hydroxylated monoclinic HfO2(-111), with 2.3 terminal OH and 2.3 bridging OH per nm², surface O atom (bonded to 2 H and Hf; donating an H bond to O; 0.4 Å above the adsorbate-free surface's top heavy atom) beside reacted BuPO3H2 (split into C4H10O3P (on Hf) and H (on O)), coverage 0.76 per nm² | r2SCAN+rVV10 (remark: other products may be lower) | shortest O–H bond 0.97 Å | largest bonded O–H distance 1.00 Å | oxygen–hafnium bond length 2.29 Å | H-to-acceptor separation in the H bond donated to oxygen 1.68 Å